Simulation summary

crystal	symmetry	functional	result
C₃₂H₂₀CrF₁₀O₄P₂	P1̄, #2	r2SCAN+rVV10	nearest neighbours (H–C) 1.08 Å; nearest neighbours (C–O) 1.15 Å; nearest neighbours (C–F) 1.33 Å; nearest neighbours (C–C) 1.39 Å; nearest neighbours (C–P) 1.82 Å; nearest neighbours (Cr–C) 1.87 Å
Li₂ScUS₄	P2/m, #10	DFT-r2SCAN	states at Fermi level with spin-orbit coupling 0.13 per eV per atom
Y₂Ti₃Sn₄	Pnma, #62	DFT-r2SCAN	field gradient Vzz (Y) -1.26 ×10²¹ V/m²; field gradient's asymmetry (Y) 0.71
C₁₂H₁₀B₂N₂O₂	P2₁/c, #14	r2SCAN+rVV10	quadrupole coupling size (O) 7.91 MHz; highest NQR line (O) 2.37 MHz; field gradient Vzz (N) 4.79 ×10²¹ V/m²; field gradient's asymmetry (N) 0.95; quadrupole coupling size (N) 2.37 MHz; highest NQR line (N) 2.34 MHz
Mn₂Rh₃Pt₄	C2/m, #12	DFT-r2SCAN	nearest neighbours (Mn–Rh) 2.69 Å; nearest neighbours (Rh–Pt) 2.72 Å; nearest neighbours (Pt–Pt) 2.73 Å
Pd₆SnTeS	I4mm, #107	DFT-r2SCAN	colour CIELAB (L*) 82; colour CIELAB (a*) 3; colour CIELAB (b*) 1; colour CIELAB (C*) 3
K₄La₃PuTe₈	R3̄m, #166	r2SCAN+rVV10	site moments (Pu) 4.98 μB
C₁₄H₁₆N₄O₃	P1̄, #2	r2SCAN+rVV10	electron effective mass 5.80 m_e